aqueous [YBr(H2O)7]²⁺ ion, square antiprismatic, singlet; B3LYP-D4/C-PCM with 12 explicit outer waters (remark: a species may have a lower form); mean bond length from Y to Br: 3.137 Å; mean bond length from Y to water: 2.401 Å; number of hydrogen bonds donated to the outer waters: 14; number of hydrogen bonds accepted from the outer waters: 5